Calculated properties

When LuSnPBr (R3m) (+1.5% uniaxial strain along [0001], other dimensions held) is calculated with rVV10, the density of states within about 0.2 eV of the Fermi level is 0.608 states/eV per atom, the mean Fermi velocity is 2.326 10⁵ m/s, the energy relative to the unstrained cell is 0.705 meV/atom and the uniaxial stress, positive in tension is 0.489 GPa.

We ran revTPSS on VW2Mo3C6 (P3m1) and found that its density of states within about 0.4 eV of the Fermi level is 0.324 states/eV per atom.

When YSc4InN6 (C2) is calculated with PBE, the bulk modulus is 182 GPa.

When Al2NP (P3m1) (pressurized to 4.5 GPa) is calculated with HSEsol, the calculated smallest direct gap is 0.200 eV.

When NbTiAlC (P-6m2) is calculated with PBEsol, the formation energy is -0.71 eV/atom.

When ordered Zr0.5Ti0.5S2 (P-3m1) (ε_biax = +3% in the (0001) plane, all other strains zero) is calculated with HSE06 (remark: doubtful: the step to a band edge, which was taken from another method's bands, may not hold here), the calculated band gap is 0.96 eV.

We ran PBEsol on ordered Ge0.5Si0.5S2 (I-4) ((001) in-plane biaxial strain of +1%) and found that its calculated smallest direct gap is 2.584 eV.

When SrAl2NbO6 (I-42m) is calculated with SevenNet-l3i5 (machine-learned potential), the lowest optical phonon at the zone centre (negative if imaginary) is -271.1 cm⁻¹.

We ran PBEsol on Al2PAs (P-4m2) and found that its density is 3.065 g/cm³ and its mean distance to the nearest neighbour is 2.400 Å.

When FeNiSi2O6 (R-3) is calculated with MACE-MPA-0 (machine-learned potential), the elastic constant C44 is 22.13 GPa.

We ran Stillinger-Weber (force field) on a 2D sheet of WSeTe (+0.5% equibiaxial in-plane strain) and found that its lowest optical phonon at the zone centre (negative if imaginary) is 130.6 cm⁻¹.

We ran LDA on WO3 (Pm-3m) (+1.6% biaxial strain in the (110) plane) (remark: without LO-TO splitting) and found that its highest zone-center phonon is 580 cm-1.

When InB2N3 (Cmc2_1) (ε_biax = +1.5% in the (100) plane, all other strains zero) is calculated with PBEsol, the mean distance to the nearest neighbour is 1.685 Å, the shortest distance from In to its first shell of neighbours is 2.144 Å and the longest distance from In to its first shell of neighbours is 2.378 Å.

We ran PBEsol on B2 FeCo (Pm-3m) and found that its magnetic moment is 2.23 μB/atom. Experimentally, it has a saturation moment per atom of 2.5 μB (ordered CsCl type, 298 K, atomically ordered, approximate value).

We ran r²SCAN+D3(BJ) on ordered In0.75Ga0.25Se (P3m1) (+1% axial strain along [0001] at fixed cross-section) and found that its calculated band gap is 0.79 eV.

We ran PBEsol on ordered Sc0.5In0.5N (P4/mmm) and found that its volume is 11.9 Å³/atom.